Calculations on the reaction O-H* + Mo(PhEt)2 → O-Mo(PhEt)(PhEt·H)* (Mo(PhEt)2 = bis(ethylbenzene)molybdenum) on non-crystalline HfO2 with 6.7 surface OH groups per square nanometer (1.19 nm² periodic slab, gas held at 10 Pa) with transition-state theory on rev-vdW-DF2//r2SCAN+rVV10 (remark: this method missed its lab check on sticking probabilities; a lower path may exist; crowded by its periodic images; one patch of a glass that a learned potential made) yield a Arrhenius activation energy of the reaction from the adsorbed state (250 °C) of 1.46 eV, a log10 of the rate constant of the reaction from the adsorbed state in s⁻¹ (250 °C) of -2.1, a log10 of the reverse rate constant in s⁻¹ (250 °C) of 4.0 and a log10 of the forward rate per site in s⁻¹, ignoring the reverse reaction (250 °C) of -5.9.